Simulation summary

crystal, symmetry, method, result, expt.
Li4PdH4, P4/nmm, r2SCAN, calculated density 2.79 g/cc; energy above the convex hull of competing phases 9 meV atom⁻¹; cohesive energy per atom 2.65 eV/atom; DOS(E_F) 0.04 per eV per atom, -
M-Nb₂O₅, #139, r2SCAN, calculated density 4.44 g/cc; energy above the convex hull of competing phases 16 meV atom⁻¹; cohesive energy per atom 6.74 eV/atom, "density 4.4 g/cm³ (M, X-ray density); Nb2O5 (phase not stated): cohesive energy 6.79 eV per atom"
trigonal Zn₃AsCl₃, #164, r2SCAN+rVV10, calculated density 4.14 g/cc; energy above the convex hull of competing phases 46 meV atom⁻¹; cohesive energy per atom 2.66 eV/atom, -
orthorhombic RbH₂Br₂Cl, #44, r2SCAN+rVV10, calculated density 2.96 g/cc; energy above the convex hull of competing phases 18 meV atom⁻¹; cohesive energy per atom 2.60 eV/atom, -